rev-vdW-DF2 gives the band of the antisymmetric Mo-Cl stretch of Cl bonded to Mo (the higher in wavenumber of 2 such; one mode per cell) at the reacting site after the step O-MoCl4* + SiH4 → O-MoHCl3* + SiH3Cl (earlier: MoCl5 binds at O-H and loses Cl as HCl) on α-cristobalite SiO2(101) with a single-silanol density of 4.9 nm⁻² (computational cell 1.6 nm² in area) (remark: the product may have lower forms) a ⟨d⟩ of the stretching bonds of 2.285 angstrom.